When Sr2Cu2In2Se3S3 in Cm, no. 8 is calculated with r2SCAN, the energy of formation is -1.12 eV/atom.
When Ti5CuNi2 in I4/mmm, no. 139 is calculated with PBEsol, the energy of formation is -0.15 eV/atom.